Formula, Space group, Functional, Remark, Enthalpy of mixing ΔH_mix from the P4/mmm end members Ti3In and Ta3In [meV atom⁻¹]
tetragonal Ta3Ti3In2, "I4mm, #107", optB88-vdW, doubtful: it includes the strain energy of another functional's geometry, 77.45